{"compound": "lanthanum nickel silicide La3Ni7Si4", "space_group": "C2/m", "method": "r2SCAN meta-GGA", "ρλ along the worst axis [×10⁻¹⁶ Ω m²]": 23.6}
{"compound": "scandium hafnium indium nitride Sc2Hf4In3N3", "space_group": "C2/c", "method": "r2SCAN meta-GGA", "ρλ along the worst axis [×10⁻¹⁶ Ω m²]": 55.7}
{"compound": "scandium vanadium phosphide ScVP", "space_group": "Pnma", "method": "r2SCAN meta-GGA", "ρλ along the worst axis [×10⁻¹⁶ Ω m²]": 32.4}
{"compound": "calcium aluminum nitride Ca4Al2N", "space_group": "I41/amd", "method": "r2SCAN meta-GGA", "ρλ along the worst axis [×10⁻¹⁶ Ω m²]": 103}
{"compound": "Cr2O3F", "space_group": "Imma", "method": "r2SCAN+U", "ρλ along the worst axis [×10⁻¹⁶ Ω m²]": 51.3, "spin polarization P of the electric current [%]": 100}
{"compound": "barium platinum germanide Ba2PtGe3", "space_group": "Fmmm", "method": "r2SCAN meta-GGA", "ρλ along the worst axis [×10⁻¹⁶ Ω m²]": 70.7}
{"compound": "intermetallic Ba2CaPd4Bi3", "space_group": "P-4m2", "method": "r2SCAN+rVV10", "ρλ along the worst axis [×10⁻¹⁶ Ω m²]": 54.0}
{"compound": "intermetallic FePt2Cu", "space_group": "Pmmm", "method": "r2SCAN meta-GGA", "ρλ along the worst axis [×10⁻¹⁶ Ω m²]": 13.2, "spin polarization P of the electric current [%]": 34}
{"compound": "intermetallic Li4Ga", "space_group": "R-3m", "method": "r2SCAN meta-GGA", "ρλ along the worst axis [×10⁻¹⁶ Ω m²]": 27.5}
{"compound": "Zr4C2As", "space_group": "Cmcm", "method": "r2SCAN meta-GGA", "ρλ along the worst axis [×10⁻¹⁶ Ω m²]": 47.4}
{"compound": "intermetallic Ce3Pt3InSn2", "space_group": "Amm2", "method": "r2SCAN meta-GGA", "ρλ along the worst axis [×10⁻¹⁶ Ω m²]": 78.0}
{"compound": "RuPdIn2", "space_group": "P4/mmm", "method": "r2SCAN meta-GGA", "ρλ along the worst axis [×10⁻¹⁶ Ω m²]": 25.3}
{"compound": "intermetallic Co2NiIr2", "space_group": "P-1", "method": "r2SCAN meta-GGA", "ρλ along the worst axis [×10⁻¹⁶ Ω m²]": 15.0, "spin polarization P of the electric current [%]": 2}
{"compound": "Na3Ba7Pt2", "space_group": "Cmmm", "method": "r2SCAN meta-GGA", "ρλ along the worst axis [×10⁻¹⁶ Ω m²]": 51.3}
{"compound": "intermetallic La2Ag7Al3", "space_group": "P2/m", "method": "r2SCAN meta-GGA", "ρλ along the worst axis [×10⁻¹⁶ Ω m²]": 20.0}
{"compound": "intermetallic Ca5Au", "space_group": "Pnma", "method": "r2SCAN meta-GGA", "ρλ along the worst axis [×10⁻¹⁶ Ω m²]": 31.2}
{"compound": "intermetallic Mg2Ir3Zn6", "space_group": "C2/m", "method": "r2SCAN meta-GGA", "ρλ along the worst axis [×10⁻¹⁶ Ω m²]": 25.9}
{"compound": "ruthenium silver antimonide RuAgSb6", "space_group": "C2/m", "method": "r2SCAN+rVV10", "ρλ along the worst axis [×10⁻¹⁶ Ω m²]": 53.1}
{"compound": "intermetallic MnAu2", "space_group": "I4/mmm", "method": "r2SCAN meta-GGA", "ρλ along the worst axis [×10⁻¹⁶ Ω m²]": 11.7, "spin polarization P of the electric current [%]": 47}
{"compound": "Sc2Zr3Zn2", "space_group": "R3m", "method": "r2SCAN meta-GGA", "ρλ along the worst axis [×10⁻¹⁶ Ω m²]": 91.8}
{"compound": "calcium nickel oxide CaNi2O4", "space_group": "Cmcm", "method": "r2SCAN+U", "ρλ along the worst axis [×10⁻¹⁶ Ω m²]": 114, "spin polarization P of the electric current [%]": 100}
{"compound": "calcium platinum tin germanide Ca2Pt4SnGe3", "space_group": "P-4m2", "method": "r2SCAN meta-GGA", "ρλ along the worst axis [×10⁻¹⁶ Ω m²]": 45.2}
{"compound": "intermetallic Ca2IrAu3Ga4", "space_group": "P-4m2", "method": "r2SCAN meta-GGA", "ρλ along the worst axis [×10⁻¹⁶ Ω m²]": 36.1}
{"compound": "yttrium ruthenium aluminum carbide Y2RuAlC", "space_group": "P4/mmm", "method": "r2SCAN meta-GGA", "ρλ along the worst axis [×10⁻¹⁶ Ω m²]": 19.9}